glassy As₂Se₃, one NO molecule by transition-state theory on r2SCAN+rVV10 (remark: not checked against measurements; a learned potential made the glass; the search can miss sites where the gas takes an electron or reacts; uncertain by an order of magnitude or more; a real film may be far more permeable; in some cells a lower path may be missing, or what the saddle joins is unconfirmed, or the gas is partly an ion, which semilocal DFT favours, or the gas only turns or shifts at the saddle, or the barrier is only a lower bound for its path) -> dilute-gas permeability at 25 °C (log10 of the value in mol/(m s Pa), median of 5 cells) -23.7, dilute-gas permeability at 200 °C (log10 of the value in mol/(m s Pa), median of 5 cells) -20.7, dilute-gas permeability at 400 °C (log10 of the value in mol/(m s Pa), median of 5 cells) -19.1
glassy Hf₂Si₂O₅N₂, one H2O molecule, at one cell's bottleneck, in a ring of 3 Hf, 2 Si, 1 N and 4 O atoms, centred 1.84 Å from the nearest atom of the undisturbed glass, closest contact H to O 1.45 Å by transition-state theory on r2SCAN+rVV10 (remark: not checked against measurements; a learned potential made the glass; for the intact gas, which may also react with the glass; uncertain by an order of magnitude or more; a real film may be far more permeable) -> log10 of that cell's dilute-gas permeability in mol/(m s Pa) at 200 °C -32.2, log10 of that cell's dilute-gas permeability in mol/(m s Pa) at 400 °C -27.5, log10 of that cell's dilute-gas permeability in mol/(m s Pa) at 900 °C -22.6